GGA-PBEsol run on rutile TiO2 (space group #136), (110) surface, thickness t = 6.5 Å finished: CBM depth below vacuum = 5.15 eV [experimental value: TiO2 (rutile, P42/mnm): electron affinity 3.9 eV (approximate)]
GGA-PBE run on HfO2, thin film exposing the (001) face, thickness: approx. 10 Å finished: CBM depth below vacuum = 2.49 eV
DFT-LDA run on matlockite PbFCl (space group P4/nmm), (100) surface, 8.0 Å film finished: CBM depth below vacuum = 3.19 eV
GGA-PBE run on zinc blende SnC, (110) surface, hydrogen-terminated film, 3.6 Å thick finished: CBM depth below vacuum = 2.13 eV
GGA-PBEsol run on BN, Si substituting for B in a sheet, 1 in 16 finished: CBM depth below vacuum = 2.99 eV
r²SCAN run on MoW2S6, Va_Mo⁰ in a sheet, simulation box of 36 atoms finished: CBM depth below vacuum = 5.47 eV
HSE run on ZrNF (space group #216), (110) surface, thickness t = 5.5 Å finished: CBM depth below vacuum = 1.84 eV
DFT-LDA run on SiH (space group #164), two-dimensional (2D) nanosheet, 1-layer finished: CBM depth below vacuum = 3.16 eV